Compound, Space group, System, Theory, Remark, Surface energy σ [J m⁻²]
orthorhombic MoHf (010), "Cmmm, no. 65", d_slab = 14.7 Å, optB86b-vdW, doubtful: it includes the strain energy of another functional's geometry, 1.91
orthorhombic Ga2InAs3 (010), "Cmc21, no. 36", d_slab = 3.5 Å, PBE, doubtful: it includes the strain energy of another functional's geometry, 0.36
tetragonal Al2RhRu (110), "P4/mmm, no. 123", d_slab = 4.2 Å, SevenNet-0 (machine-learned potential), -, 2.02
orthorhombic NiCoSi2 (110), "Pmm2, no. 25", d_slab = 6.5 Å, r2SCAN, doubtful: it includes the strain energy of another functional's geometry, 1.37